Computed values

According to DFT-PBEsol, Ti2OsRu3Si2 [Pn-3m] has an energy of mixing from TiRu2Si and TiOs2Si in the Fm-3m structure of 0.642 meV/atom.